pair of neutral Tc and Sn atoms in vacuum, lowest electronic state found, spin-unrestricted | scalar-relativistic MP2 (remark: less sure, as one determinant describes the pair poorly; unlike r2SCAN's) | Nα − Nβ at R = 2 Å 1
pair of neutral C and Mg atoms in vacuum, lowest electronic state found, spin-unrestricted | scalar-relativistic r2SCAN | Nα − Nβ at R = 0.3 Å 2 | Nα − Nβ at R = 0.35 Å 2 | Nα − Nβ at R = 0.4 Å 2 | Nα − Nβ at R = 0.45 Å 2 | Nα − Nβ at R = 0.5 Å 2 | Nα − Nβ at R = 0.6 Å 2
an isolated pair of neutral Be and Pd atoms, lowest electronic state found, spin-unrestricted | scalar-relativistic r2SCAN | Nα − Nβ at R = 0.9 Å 0.00 | Nα − Nβ at R = 1 Å 0.00 | Nα − Nβ at R = 1.1 Å 0.00 | Nα − Nβ at R = 1.2 Å 0.00 | Nα − Nβ at R = 1.3 Å 0.00 | Nα − Nβ at R = 1.4 Å 0.00
pair of neutral Cl and Xe atoms in vacuum, lowest electronic state found, spin-unrestricted | scalar-relativistic PBE0 (remark: unlike r2SCAN's) | Nα − Nβ at R = 0.25 Å 3